DD-r2SCAN + one-dimensional multiphonon theory with HSE06 coupling run on wurtzite GaN in P63mc, O on N's site next to interstitial H, net spin 1 μB at charge +1 and 0 μB at charge 0, in a metastable form at charge +1 (remark: one charge is never the lowest (negative U); the pair isn't bound at some charges; other routes probably dominate; such values missed their lab check badly, and real capture can be far faster) finished: direct MPE electron capture cross section at 300 K (initial charge +1) = 2.1e-15 cm²
HSE06 + one-dimensional multiphonon theory run on o-HfO2 in #29, C_O, on the O site with 3 Hf neighbours at a mean 2.10 Å, net spin 1 μB at charge +1 and 0 μB at charge 0, in a metastable form at charge +1 (remark: other routes probably dominate; depends on where the coupling is taken; such values missed their lab check badly, and real capture can be far faster) finished: direct MPE electron capture cross section at 300 K (initial charge +1) = 5.6e-23 cm², direct MPE electron capture cross section at 150 K (initial charge +1) = 4.6e-24 cm², direct MPE electron capture cross section at 450 K (initial charge +1) = 8.9e-22 cm², electron capture coefficient Cn at 300 K by direct multiphonon capture, initial charge state +1 = 4.7e-16 cm³/s, activation energy of the electron capture cross-section near 300 K, charge state +1 = 0.15 eV
HISS + one-dimensional multiphonon theory with HSE06 coupling run on antiferrodistortive SrTiO3, Al_Ti, net spin 2 μB at charge +1 and 1 μB at charge 0 (remark: one charge is never the lowest (negative U); depends on the cell's size; may include a distortion of the host itself; from an extrapolated curve; such values missed their lab check badly, and real capture can be far faster) finished: direct MPE hole capture cross section at 300 K (initial charge 0) = 4.3e-15 cm²
r2SCAN + one-dimensional multiphonon theory with HSE06 coupling run on α-quartz SiO2 in P3221, F on O's site next to Mg on Si's site, net spin 1 μB at charge 0 and 0 μB at charge -1 (remark: the carrier changes its orbital on the way; from an extrapolated curve; other routes probably dominate; near or past the s-wave limit, so it only shows fast capture; such values missed their lab check badly, and real capture can be far faster) finished: direct MPE hole capture cross section at 300 K (initial charge -1) = 1.1e-13 cm²